formula & space group & case & observed & theory & remark & result \\
\hline
intermetallic CoPt$_{3}$ & #221 & +0.5% uniaxial strain along [001] & unstrained CoPt3 (L1_2 ordered, Pm-3m): ordered moment = 1.64 μB (for Co, bulk, chemically ordered, polarized neutron scattering) & LDA+SOC & - & near-Fermi-level density of states (DOS, window half-width ≈ 0.2 eV) 1.419 states/eV per atom; highest spin magnetic moment among all atomic sites 1.727 μB; largest magnitude of the atomic orbital moment μ$_{L}$ 0.056 μB \\
intermetallic MnFePt$_{2}$Ni$_{2}$ & #3 & - & - & DFT (PBEsol) & - & E$_{form}$ -0.09 eV/atom \\
calcium bismuth hafnium oxide (CaBi$_{2}$HfO$_{6}$) & #146 & at 8 GPa & - & r2SCAN meta-GGA & - & atomic volume 13.8 A^3/atom \\
LiTiPO & #51 & - & - & r2SCAN meta-GGA & - & E$_{form}$ -1.87 eV/atom \\
CaYPTe & R3m & - & - & DFT (PBEsol) & doubtful: the gap is so narrow that the bands may be inverted & hole effective mass (harmonic mean over directions) 0.242 mₑ \\
copper hafnium zirconium selenide (Cu$_{4}$HfZrSe$_{6}$) & #6 & +0.8% uniaxial strain along [010] & - & PET-OMAD-S+D3(BJ) (machine-learned potential) & - & strain energy 0.401 meV/atom; uniaxial stress (+ tensile, − compressive) 0.844 GPa \\
ordered Mg$_{0.5}$Hg$_{0.5}$S & #26 & - & - & SCAN & doubtful: it includes the strain energy of another functional's geometry & E$_{form}$ -0.91 eV/atom \\
intermetallic MnCo$_{2}$Ni$_{9}$ & #123 & at 4 GPa & - & MACE-MPA-0 (machine-learned potential) & - & atomic volume 10.9 A^3/atom \\